First-principles data

Q: What does r2SCAN with semicore states give for an O atom (bonded to 2 In and 1 Ga at 1.83 to 2.10 Å) in amorphous InGaZnO4 of low density (5.24 g/cm³) (defect-free, quenched sample 8) (remark: such values missed their lab check; a learned potential made the glass)?
A: The ¹⁷O QCC (C_Q) is 5.37 MHz.

Q: What does r2SCAN on r2SCAN+rVV10 cells give for Ge2As3Se5 (amorphous) (remark: a learned potential made the glass)?
A: The static dielectric constant is 9.21 and the electronic dielectric constant is 6.99.

Q: What does PBE0-D3(BJ) give for gaseous ZrF (remark: a ground state's spin is unsure)?
A: The dipole moment is 1.97 D, the E_HOMO is -4.79 eV, the computed ε_LUMO − ε_HOMO is 2.67 eV, the zero point energy is 4.1 kJ mol⁻¹, the absolute entropy at 298 K (standard state) is 238 J/(mol K) and the strongest infrared absorption peak, harmonic wavenumber is 690 cm⁻¹.

Q: What does r2SCAN + a Boltzmann size-effect model give for Mg2Ni3Si (R-3m) ((10-11) top surface, current along [01-1-1], single crystal with fully diffuse surfaces) (remark: not checked against measurements; its bulk resistivity comes from a calculation that missed its lab check)?
A: The electrical resistivity as a 5 nm thin film at 295 K is 21.3 micro-ohm cm, the electrical resistivity as a 10 nm thin film at 295 K is 17.4 micro-ohm cm and the electrical resistivity as a 20 nm thin film at 295 K is 15.3 micro-ohm cm.

Q: What does HSE06 on r2SCAN geometries give for SiGe (F-43m) with 6.25% of the Ge atoms replaced by B (1.5×10²¹ cm⁻³) (ordered alloy phase, periodic dopants in the neutral charge state, undoped r2SCAN lattice vectors, spin-orbit effects omitted) (remark: not checked against measurements)?
A: The free holes per dopant is 1 and the computed bandgap of the undoped material is 1.091 eV.

Q: What does r2SCAN+rVV10 give for an isolated slab with 6 metal-atom layers built from bulk ferroelectric Pca21 HfO2 in the (100) orientation (polar axis along c, 1 O per surface replaced by 2 Cl each, per 25 Å² cell) (remark: not checked against measurements)?
A: The mean d(M–O_3c) at the surface is 2.09 Å, the mean Bader charge of 3-coordinate oxygen at the surface is -1.29 e, the mean d(M–O_4c) at the surface is 2.18 Å and the mean Bader charge of 4-coordinate oxygen at the surface is -1.34 e.

Q: What does r²SCAN give for a Hf–vacancy defect pair (Hf(Si)–V(Si)) in low quartz (SiO2) (net charge 0 e)?
A: The Bader charge of one Si atom 3.2 Å from the defect center is 3.21 e, the Bader charge of one Si atom 3.3 Å from the defect center is 3.21 e, the Bader charge of one Si atom 3.4 Å from the defect center is 3.21 e, the Bader charge of one O atom 3.6 Å from the defect center is -1.62 e, the Bader charge of one O atom 3.7 Å from the defect center is -1.61 e and the Bader charge of one O atom 3.8 Å from the defect center is -1.61 e.

Task: estimate the r²SCAN result for an extra copper atom in a low-density model of amorphous SiO2 (total charge 0, sample mean over the set of cells) (remark: the glass is a bond-switching model).
Answer: Bader charge of copper (Cu) at the beginning of the diffusion hop 0.42 e, total magnetization at the starting point of the migration path 1 μB, nearest-neighbor distance of Cu in the initial state of migration 1.93 Å and strain energy of the amorphous host at the initial state of the hop 3.21 eV

Q: What does r2SCAN+rVV10 give for the TaCl5/Cu2O(111) adsorption system with a bare substrate (coverage 0.81 × 10¹⁴ cm⁻², molecular state) (remark: distant slab atoms move, so it may depend on the cell's size; the surface is metastable, as it has a lower form)?
A: The shortest Cl-Cu bond length between adsorbate and surface is 2.17 Å, the shortest Ta-O bond length between adsorbate and surface is 1.92 Å and the largest change in Ta–Cl bond distance upon adsorption is 0.349 Å.

Task: estimate the harmonic transition-state theory on rev-vdW-DF2 result for the reaction MoF6* + Zn* → MoF5* + ZnF* on Mo(110) (remark: this method missed its lab check on barriers; only an estimate, as no saddle converged; further bonds break past the saddle).
Answer: log10 of the reverse reaction rate per site in s⁻¹ at unit coverages and 300 °C -4.5

Task: estimate the LAK on r2SCAN geometries result for an O atom (bonded to 2 Ga and 1 Zn; 2.68 Å from the defect) at an O vacancy (charge +2; the missing O was bonded to 1 In and 2 Ga; nearest metals Ga at 2.2 Å, In at 2.3 Å, Ga at 2.4 Å, Ga at 3.4 Å and Zn at 3.5 Å) in amorphous oxide with a metal composition of In:Ga:Zn = 2:3:1 (remark: such values missed their lab check; a learned potential made the glass).
Answer: ¹⁷O QCC (C_Q) 4.45 MHz

Task: estimate the r²SCAN result for a free-standing 1.17 nm thick (10-10) film of Ru (P63/mmc) (10 atomic layers, both faces Ru-terminated and cut 0.78 Å above the next layer) (remark: this method missed its lab check on elements' work functions; magnetic here, unlike the bulk, perhaps spuriously).
Answer: electron work function 4.77 eV

Task: estimate the r2SCAN on r2SCAN+rVV10 geometries result for a proton bound to O at the 180° domain wall on (010) in polar orthorhombic (Pca21) HfO2 (with the tetragonal pattern reversed and the polar layers in register, which is locally Pbca, charge +1, defect at (0.25, 0.25, 0.25) of the non-polar parent's cell, 4-fold O site, one defect per 53 Å² of wall) (remark: not checked against measurements; the proton changes its anion as the wall passes; a lower form on the path isn't counted; uncorrected for its images' field, which can attract the wall).
Answer: binding energy between defect and domain wall, Eb > 0 for attraction 0.247 eV

Task: estimate the LAK with a full core hole on r2SCAN geometries result for an O atom (neighbours Zn at 1.94 Å (which has 4 O), In at 2.13 Å (5 O), In at 2.27 Å (4 O), In at 2.38 Å (5 O); 3.78 Å from the defect) at an O vacancy (charge 0; the missing O was bonded to 2 In and 1 Ga; nearest metals In at 2.0 Å, In at 2.4 Å, Ga at 2.6 Å, Zn at 3.1 Å and In at 3.8 Å) in amorphous oxide with a metal composition of In:Ga:Zn = 1:1:2 (broadened by 1 eV, energy scale aligned to the experimental peak of ZnO) (remark: such values missed their lab check; a learned potential made the glass).
Answer: rising-edge energy at 0.25 Mb in the O K-edge absorption spectrum 531.11 eV, absorption-weighted mean photon energy ⟨E⟩ at the O K edge from 528 to 548 eV 538.10 eV, X-ray absorption peak energy Ep (O K edge, 1st of 3 peaks) 532.6 eV, photon energy of O K-edge absorption peak 2 of 3 534.3 eV and O K-edge XAS peak energy E_peak (3rd of 3) 537.5 eV

Q: What does ωB97M-V/C-PCM//B3LYP-D4 give for Si–Si bond rupture in aqueous medium with HCl as the etching species (silicon represented by the cluster SiH2(SiH3)–SiH3) (3 more waters included explicitly, 1 mol dm⁻³ etchant with its components already associated, proceeds directly with no adduct) (remark: this method missed its lab check)?
A: The Gibbs free energy of the reactant complex relative to the separated reactants at 25 °C is 35.7 kJ mol⁻¹, the Gibbs energy of the transition state relative to the separated reactants (Si-Cl forms, Si-Si breaks and H transfer, 25 °C) is 131.1 kJ/mol and the ΔG of the product complex vs. separated reactants (25 °C) is -35.6 kJ mol⁻¹.

Task: estimate the r²SCAN result for Pb on Ag's site at the top of the slip by 1/6[11-2] on (111) in Ag (Fm-3m).
Answer: Bader charge of Pb at the site nearest the fault plane 0.23 e, distance between lead and its closest atom, for Pb on the site nearest the fault plane 2.919 Å, Bader charge of Pb far from the fault 0.23 e, shortest bond length of Pb in the bulk-like region away from the fault 2.967 Å and relaxation volume Ω_rel in the bulk-like region distant from the fault 10.3 Å³